Crystal  Case  Functional  Remark  Result
AlN (P63mc) with O on 1.39% of the N sites (6.7×10²⁰ cm⁻³)  periodic array of neutral dopants, at the undoped r2SCAN lattice, no spin-orbit coupling  LAK on r2SCAN geometries  not checked against measurements  Fermi energy measured from the bottom of the conduction band for rigid filling of the undoped host bands with as many electrons 0.723 eV; rigid-band DOS at EF of the host at the same n-type carrier concentration 2.2e+21 per eV per cm³
polar orthorhombic HfO₂ (space group 29) with cation-site Sc at 12.5% and compensating O vacancies on 3.12% of the O sublattice  εxx = εyy = -2% referred to the polar phase's (001) plane, this phase's own lowest-energy orientation, one SQS realization, Hf₂₈Sc₄O₆₂  HSE06 on r2SCAN+rVV10 geometries  not checked against measurements  HOMO energy relative to the polar Pca2_1 film, anion-aligned -0.10 eV; ΔEC relative to the polar Pca21 film (aligned at the anions) -0.09 eV